Simulation summary

Q: What does ωB97M-V/SMD//B3LYP-D4 give for the cleavage of the Si–O bond by NH$_3$ in water for the Si(OH)$_2$F-OSi(OH)$_3$ cluster model of SiO$_2$ (extra explicit waters: 3, etchant: 1 M, mechanism: associative) (remark: this method missed its lab check)?
A: The gas-phase electronic term ΔE‡_gas of the Gibbs energy of activation at 25 °C is -6.5 kJ/mol, the contribution of implicit solvation to the free energy of activation at 25 °C is 4.0 kJ/mol, the ZPE correction to the activation free energy at 25 °C is 15.6 kJ/mol, the thermal enthalpy term ΔH‡_therm of the Gibbs energy of activation at 25 °C is -13.1 kJ/mol and the entropic contribution (−TΔS‡) to the Gibbs free energy of activation at 25 °C is 84.5 kJ/mol.

Task: estimate the ωB97M-V/SMD//B3LYP-D4 result for the aqueous oxidation of the Si-Si bond of SiH2-SiH2 in the ring SiH2(SiH2)3 (a cluster model of amorphous silicon) by HO2⁻ (3 further explicit waters, etchant at 1 mol/L, multistep oxidation) (remark: this method missed its lab check).
Answer: gas-phase electronic term ΔE‡_gas of the Gibbs energy of activation at 25 °C 67.8 kJ/mol, contribution of implicit solvation to the free energy of activation at 25 °C -17.0 kJ/mol, ZPE correction to the activation free energy at 25 °C -7.7 kJ/mol, thermal enthalpy term ΔH‡_therm of the Gibbs energy of activation at 25 °C 1.6 kJ/mol and entropic contribution (−TΔS‡) to the Gibbs free energy of activation at 25 °C -4.7 kJ/mol

Q: What does ωB97M-V/SMD//B3LYP-D4 give for Hf–O bond cleavage by HF in the hafnium silicate cluster model Hf(OH)$_3$-OSi(OH)$_3$ in aqueous solution (1 M etchant, 3 more waters treated explicitly, bond from the metal to the incoming group forms first) (remark: this method missed its lab check; the metal has fewer neighbors than in many solids, so may react far more easily than its film; the metal may hold too few waters; ωB97M-V's barriers on metals are below measured ones; forms with a further bridge, which can be much lower, were left out)?
A: The gas-phase electronic term ΔE‡_gas of the Gibbs energy of activation at 25 °C is 113.3 kJ/mol, the contribution of implicit solvation to the free energy of activation at 25 °C is -43.8 kJ/mol, the ZPE correction to the activation free energy at 25 °C is -5.7 kJ/mol, the thermal enthalpy term ΔH‡_therm of the Gibbs energy of activation at 25 °C is -2.0 kJ/mol and the entropic contribution (−TΔS‡) to the Gibbs free energy of activation at 25 °C is 2.6 kJ/mol.

Q: What does ωB97M-V/SMD//B3LYP-D4 give for the aqueous cleavage of the Si-Si bond of Si(OH)-Si at a corner of a ten-atom cage cut from silicon and capped with H, as on a (111) face (a cluster model of silicon) by HF2⁻ (3 further explicit waters, etchant at 1 mol/L, associative path) (remark: this method missed its lab check)?
A: The gas-phase electronic term ΔE‡_gas of the Gibbs energy of activation at 25 °C is -71.6 kJ/mol, the contribution of implicit solvation to the free energy of activation at 25 °C is 89.3 kJ/mol, the ZPE correction to the activation free energy at 25 °C is -2.4 kJ/mol, the thermal enthalpy term ΔH‡_therm of the Gibbs energy of activation at 25 °C is -1.7 kJ/mol and the entropic contribution (−TΔS‡) to the Gibbs free energy of activation at 25 °C is 60.1 kJ/mol.

Q: What does ωB97M-V/SMD//B3LYP-D4 give for the aqueous cleavage of the Si-N bond of SiH(OH)2-NHSiH3 (a cluster model of silicon nitride) by HF with H3O⁺ (3 further explicit waters, etchant at 1 mol/L, its parts already together, associative path) (remark: this method missed its lab check; ωB97M-V's Si-N barriers are far below those from measured etch rates)?
A: The gas-phase electronic term ΔE‡_gas of the Gibbs energy of activation at 25 °C is -94.0 kJ/mol, the contribution of implicit solvation to the free energy of activation at 25 °C is 46.5 kJ/mol, the ZPE correction to the activation free energy at 25 °C is 17.0 kJ/mol, the thermal enthalpy term ΔH‡_therm of the Gibbs energy of activation at 25 °C is -1.5 kJ/mol and the entropic contribution (−TΔS‡) to the Gibbs free energy of activation at 25 °C is 56.5 kJ/mol.

Q: What does ωB97M-V/SMD//B3LYP-D4 give for the aqueous cleavage of the Si-Si bond of SiH2(SiH3)-SiH3 (a cluster model of silicon) by water (helped by NH3) (3 further explicit waters, etchant at 1 mol/L, associative path) (remark: this method missed its lab check)?
A: The gas-phase electronic term ΔE‡_gas of the Gibbs energy of activation at 25 °C is 68.4 kJ/mol, the contribution of implicit solvation to the free energy of activation at 25 °C is -44.5 kJ/mol, the ZPE correction to the activation free energy at 25 °C is 8.2 kJ/mol, the thermal enthalpy term ΔH‡_therm of the Gibbs energy of activation at 25 °C is -0.7 kJ/mol and the entropic contribution (−TΔS‡) to the Gibbs free energy of activation at 25 °C is 53.7 kJ/mol.

Task: estimate the ωB97M-V/SMD//B3LYP-D4 result for acidic hydrolysis of [PH(O)$_2$-F]⁻ at the P-F bond by H$_3$O⁺(aq) (extra explicit waters: 3, etchant: 1 M, mechanism: associative) (remark: this method missed its lab check; probably too high, as the hydronium must stay beside the bond).
Answer: gas-phase electronic term ΔE‡_gas of the Gibbs energy of activation at 25 °C -430.5 kJ/mol, contribution of implicit solvation to the free energy of activation at 25 °C 455.3 kJ/mol, ZPE correction to the activation free energy at 25 °C 6.4 kJ/mol, thermal enthalpy term ΔH‡_therm of the Gibbs energy of activation at 25 °C -6.0 kJ/mol and entropic contribution (−TΔS‡) to the Gibbs free energy of activation at 25 °C 62.9 kJ/mol

Q: What does ωB97M-V/SMD//B3LYP-D4 give for the Si-N cleavage reaction in the SiN_x wet etch by aqueous H$_3$PO$_4$ (model cluster Si(OH)$_3$-NH$_2$) (extra explicit waters: 3, etchant: 1 M, mechanism: associative) (remark: this method missed its lab check; ωB97M-V's Si-N barriers are far below those from measured etch rates)?
A: The gas-phase electronic term ΔE‡_gas of the Gibbs energy of activation at 25 °C is -22.7 kJ/mol, the contribution of implicit solvation to the free energy of activation at 25 °C is 58.5 kJ/mol, the ZPE correction to the activation free energy at 25 °C is -9.0 kJ/mol, the thermal enthalpy term ΔH‡_therm of the Gibbs energy of activation at 25 °C is 0.5 kJ/mol and the entropic contribution (−TΔS‡) to the Gibbs free energy of activation at 25 °C is -1.0 kJ/mol.

Task: estimate the ωB97M-V/SMD//B3LYP-D4 result for the aqueous cleavage of the Si-B bond of SiH2(OH)-BH3⁻ (a cluster model of boron-doped silicon) by HF2⁻ (1 M etchant, +3 explicit H2O, direct reaction, no adduct formed) (remark: this method missed its lab check; continuum solvation is poor at so high a charge).
Answer: gas-phase electronic term ΔE‡_gas of the Gibbs energy of activation at 25 °C 288.8 kJ/mol, contribution of implicit solvation to the free energy of activation at 25 °C -232.2 kJ/mol, ZPE correction to the activation free energy at 25 °C 11.3 kJ/mol, thermal enthalpy term ΔH‡_therm of the Gibbs energy of activation at 25 °C -2.4 kJ/mol and entropic contribution (−TΔS‡) to the Gibbs free energy of activation at 25 °C 51.7 kJ/mol

Q: What does ωB97M-V/SMD//B3LYP-D4 give for the Si-N cleavage reaction in the SiN_x wet etch by aqueous H$_2$SO$_4$ (model cluster Si(OH)$_3$-NHSiH$_3$) (extra explicit H2O: 3, etchant: 1 mol/L, preassociated, mechanism: associative) (remark: this method missed its lab check; ωB97M-V's Si-N barriers are far below those from measured etch rates)?
A: The gas-phase electronic term ΔE‡_gas of the Gibbs energy of activation at 25 °C is -108.3 kJ/mol, the contribution of implicit solvation to the free energy of activation at 25 °C is 59.5 kJ/mol, the ZPE correction to the activation free energy at 25 °C is 17.4 kJ/mol, the thermal enthalpy term ΔH‡_therm of the Gibbs energy of activation at 25 °C is -4.3 kJ/mol and the entropic contribution (−TΔS‡) to the Gibbs free energy of activation at 25 °C is 64.7 kJ/mol.

Task: estimate the ωB97M-V/SMD//B3LYP-D4 result for the aqueous cleavage of the Si-H bond of Si-H at a corner of a ten-atom cage cut from silicon and capped with H, as on a (111) face (a cluster model of silicon) by HF2⁻ (extra explicit waters: 3, etchant: 1 M, mechanism: associative) (remark: this method missed its lab check).
Answer: gas-phase electronic term ΔE‡_gas of the Gibbs energy of activation at 25 °C 9.3 kJ/mol, contribution of implicit solvation to the free energy of activation at 25 °C 67.2 kJ/mol, ZPE correction to the activation free energy at 25 °C -3.8 kJ/mol, thermal enthalpy term ΔH‡_therm of the Gibbs energy of activation at 25 °C 4.1 kJ/mol and entropic contribution (−TΔS‡) to the Gibbs free energy of activation at 25 °C 46.7 kJ/mol

Q: What does ωB97M-V/SMD//B3LYP-D4 give for the B-O bond-breaking step in the acid hydrolysis of borosilicate glass by aqueous H$_3$O⁺ (cluster model B(OH)$_2$-OSi(OH)$_3$) (no further explicit waters, etchant at 1 mol/L, associative path) (remark: this method missed its lab check; with so few waters the separated reactants lie too high, so the etchant seems too reactive)?
A: The gas-phase electronic term ΔE‡_gas of the Gibbs energy of activation at 25 °C is 100.3 kJ/mol, the contribution of implicit solvation to the free energy of activation at 25 °C is -24.3 kJ/mol, the ZPE correction to the activation free energy at 25 °C is -3.8 kJ/mol, the thermal enthalpy term ΔH‡_therm of the Gibbs energy of activation at 25 °C is -0.5 kJ/mol and the entropic contribution (−TΔS‡) to the Gibbs free energy of activation at 25 °C is 4.8 kJ/mol.

Task: estimate the ωB97M-V/SMD//B3LYP-D4 result for the aqueous cleavage of the In-O bond of In(OH)2(H2O)-OSi(OH)3 (a cluster model of a silicate of In) by acid hydrolysis with H3O⁺ (3 further explicit waters, etchant at 1 mol/L, hydrolysis) (remark: this method missed its lab check; the metal has fewer neighbors than in many solids, so may react far more easily than its film; the metal may hold too few waters; ωB97M-V's barriers on metals are below measured ones; forms with a further bridge, which can be much lower, were left out).
Answer: gas-phase electronic term ΔE‡_gas of the Gibbs energy of activation at 25 °C 40.7 kJ/mol, contribution of implicit solvation to the free energy of activation at 25 °C 1.6 kJ/mol, ZPE correction to the activation free energy at 25 °C -2.6 kJ/mol, thermal enthalpy term ΔH‡_therm of the Gibbs energy of activation at 25 °C -3.1 kJ/mol and entropic contribution (−TΔS‡) to the Gibbs free energy of activation at 25 °C 5.7 kJ/mol

Q: What does ωB97M-V/SMD//B3LYP-D4 give for the aqueous cleavage of the Ge-Ge bond of Ge(GeH3)3-GeH3 (a cluster model of germanium) by F⁻ (3 further explicit waters, etchant at 1 mol/L, direct path with no adduct) (remark: this method missed its lab check; ωB97M-V's barriers for Ge and SiGe are far above those from measured etch rates)?
A: The gas-phase electronic term ΔE‡_gas of the Gibbs energy of activation at 25 °C is 39.9 kJ/mol, the contribution of implicit solvation to the free energy of activation at 25 °C is 82.2 kJ/mol, the ZPE correction to the activation free energy at 25 °C is -9.7 kJ/mol, the thermal enthalpy term ΔH‡_therm of the Gibbs energy of activation at 25 °C is -0.2 kJ/mol and the entropic contribution (−TΔS‡) to the Gibbs free energy of activation at 25 °C is 57.6 kJ/mol.

Task: estimate the ωB97M-V/SMD//B3LYP-D4 result for the aqueous cleavage of the Si-N bond of Si(NH2)2(OH)-NHSiH3 (a cluster model of silicon nitride) by acetic acid (3 further explicit waters, etchant at 1 mol/L, associative path) (remark: this method missed its lab check; probably overstates the barrier, as another protonated group would leave first; ωB97M-V's Si-N barriers are far below those from measured etch rates).
Answer: gas-phase electronic term ΔE‡_gas of the Gibbs energy of activation at 25 °C 51.5 kJ/mol, contribution of implicit solvation to the free energy of activation at 25 °C 5.4 kJ/mol, ZPE correction to the activation free energy at 25 °C -7.9 kJ/mol, thermal enthalpy term ΔH‡_therm of the Gibbs energy of activation at 25 °C -4.3 kJ/mol and entropic contribution (−TΔS‡) to the Gibbs free energy of activation at 25 °C 13.0 kJ/mol

Q: What does ωB97M-V/SMD//B3LYP-D4 give for the reaction of HF(aq) with the low-k SiOCH model cluster Si(CH$_3$)$_3$-OSiH$_3$ that cleaves the Si–O bond (extra explicit waters: 3, etchant: 1 M, mechanism: associative) (remark: this method missed its lab check)?
A: The gas-phase electronic term ΔE‡_gas of the Gibbs energy of activation at 25 °C is 82.8 kJ/mol, the contribution of implicit solvation to the free energy of activation at 25 °C is -39.5 kJ/mol, the ZPE correction to the activation free energy at 25 °C is 9.9 kJ/mol, the thermal enthalpy term ΔH‡_therm of the Gibbs energy of activation at 25 °C is -1.0 kJ/mol and the entropic contribution (−TΔS‡) to the Gibbs free energy of activation at 25 °C is 54.1 kJ/mol.

Task: estimate the ωB97M-V/SMD//B3LYP-D4 result for Si-Si scission by HF(aq) (Si model cluster: Si(SiH$_3$)$_3$-SiH$_3$) (extra explicit waters: 3, etchant: 1 M, mechanism: associative) (remark: this method missed its lab check).
Answer: gas-phase electronic term ΔE‡_gas of the Gibbs energy of activation at 25 °C 146.5 kJ/mol, contribution of implicit solvation to the free energy of activation at 25 °C -52.7 kJ/mol, ZPE correction to the activation free energy at 25 °C -3.3 kJ/mol, thermal enthalpy term ΔH‡_therm of the Gibbs energy of activation at 25 °C 0.0 kJ/mol and entropic contribution (−TΔS‡) to the Gibbs free energy of activation at 25 °C 51.6 kJ/mol

Q: What does ωB97M-V/SMD//B3LYP-D4 give for water-induced Si-C bond scission in the Si(CH$_2$SiH$_3$)(OH)$_2$-CH$_2$SiH$_3$ cluster model of SiC or SiCO in aqueous solution (direct mechanism in pure water, no adduct, 3 extra explicit H2O) (remark: this method missed its lab check)?
A: The gas-phase electronic term ΔE‡_gas of the Gibbs energy of activation at 25 °C is 141.1 kJ/mol, the contribution of implicit solvation to the free energy of activation at 25 °C is -4.3 kJ/mol, the ZPE correction to the activation free energy at 25 °C is 3.5 kJ/mol, the thermal enthalpy term ΔH‡_therm of the Gibbs energy of activation at 25 °C is -4.1 kJ/mol and the entropic contribution (−TΔS‡) to the Gibbs free energy of activation at 25 °C is 53.0 kJ/mol.

Q: What does ωB97M-V/SMD//B3LYP-D4 give for aqueous-phase oxidation of the germanium–hydrogen bond of GeH$_2$(GeH$_3$)-H, a cluster representing germanium, by peroxyacetic acid (3 additional explicit water molecules, 1 M etchant, single-step oxidation) (remark: this method missed its lab check; B3LYP-D4 and ωB97M-V disagree, so the saddle may be misplaced; probably too high, as this functional overestimates saddles with a long O-O bond; ωB97M-V's barriers for Ge and SiGe are far above those from measured etch rates)?
A: The gas-phase electronic term ΔE‡_gas of the Gibbs energy of activation at 25 °C is 103.3 kJ/mol, the contribution of implicit solvation to the free energy of activation at 25 °C is -15.0 kJ/mol, the ZPE correction to the activation free energy at 25 °C is -4.2 kJ/mol, the thermal enthalpy term ΔH‡_therm of the Gibbs energy of activation at 25 °C is 2.6 kJ/mol and the entropic contribution (−TΔS‡) to the Gibbs free energy of activation at 25 °C is 43.4 kJ/mol.

Task: estimate the ωB97M-V/SMD//B3LYP-D4 result for the wet-etch step in which aqueous OH⁻ breaks the SiH$_2$-Si bond on a Si(100)-like edge of the H-capped Si10 cage (extra explicit waters: 3, etchant: 1 M, mechanism: associative) (remark: this method missed its lab check).
Answer: gas-phase electronic term ΔE‡_gas of the Gibbs energy of activation at 25 °C -101.0 kJ/mol, contribution of implicit solvation to the free energy of activation at 25 °C 81.4 kJ/mol, ZPE correction to the activation free energy at 25 °C 11.7 kJ/mol, thermal enthalpy term ΔH‡_therm of the Gibbs energy of activation at 25 °C -2.5 kJ/mol and entropic contribution (−TΔS‡) to the Gibbs free energy of activation at 25 °C 60.7 kJ/mol

Q: What does ωB97M-V/SMD//B3LYP-D4 give for HF$_2$⁻-mediated Si–O bond scission in [SiF$_3$–OB(OH)$_3$]⁻ (borosilicate glass cluster model) in water (extra explicit waters: 3, etchant: 1 M, mechanism: associative) (remark: this method missed its lab check; continuum solvation is poor at so high a charge)?
A: The gas-phase electronic term ΔE‡_gas of the Gibbs energy of activation at 25 °C is 157.5 kJ/mol, the contribution of implicit solvation to the free energy of activation at 25 °C is -198.0 kJ/mol, the ZPE correction to the activation free energy at 25 °C is 16.6 kJ/mol, the thermal enthalpy term ΔH‡_therm of the Gibbs energy of activation at 25 °C is -2.8 kJ/mol and the entropic contribution (−TΔS‡) to the Gibbs free energy of activation at 25 °C is 60.6 kJ/mol.

Task: estimate the ωB97M-V/SMD//B3LYP-D4 result for the aqueous-phase reaction of H2O with SiH$_2$F-SiH$_3$ (Si cluster model) that breaks the Si-Si bond (3 additional explicit water molecules, pure water, associative mechanism) (remark: this method missed its lab check; the vibrations don't confirm a saddle).
Answer: gas-phase electronic term ΔE‡_gas of the Gibbs energy of activation at 25 °C 133.3 kJ/mol, contribution of implicit solvation to the free energy of activation at 25 °C -79.5 kJ/mol, ZPE correction to the activation free energy at 25 °C -2.2 kJ/mol, thermal enthalpy term ΔH‡_therm of the Gibbs energy of activation at 25 °C -1.2 kJ/mol and entropic contribution (−TΔS‡) to the Gibbs free energy of activation at 25 °C 41.5 kJ/mol

Q: What does ωB97M-V/SMD//B3LYP-D4 give for Si–O bond cleavage in SiH(OSiH$_3$)$_2$–OSiH$_3$ (hydrogen silsesquioxane cluster model) by HF with H$_3$O⁺ in aqueous solution (extra explicit H2O: 3, etchant: 1 mol/L, preassociated, mechanism: associative) (remark: this method missed its lab check)?
A: The gas-phase electronic term ΔE‡_gas of the Gibbs energy of activation at 25 °C is 11.5 kJ/mol, the contribution of implicit solvation to the free energy of activation at 25 °C is -7.4 kJ/mol, the ZPE correction to the activation free energy at 25 °C is 11.2 kJ/mol, the thermal enthalpy term ΔH‡_therm of the Gibbs energy of activation at 25 °C is -1.4 kJ/mol and the entropic contribution (−TΔS‡) to the Gibbs free energy of activation at 25 °C is 61.2 kJ/mol.

Task: estimate the ωB97M-V/SMD//B3LYP-D4 result for OH⁻ attack on a Si(OH)$_3$-SnH$_3$ cluster representing SiGeSn with Si–Sn bond rupture in aqueous medium (extra explicit waters: 3, etchant: 1 M, mechanism: associative) (remark: this method missed its lab check).
Answer: gas-phase electronic term ΔE‡_gas of the Gibbs energy of activation at 25 °C 38.8 kJ/mol, contribution of implicit solvation to the free energy of activation at 25 °C 12.8 kJ/mol, ZPE correction to the activation free energy at 25 °C -4.5 kJ/mol, thermal enthalpy term ΔH‡_therm of the Gibbs energy of activation at 25 °C -2.5 kJ/mol and entropic contribution (−TΔS‡) to the Gibbs free energy of activation at 25 °C 5.3 kJ/mol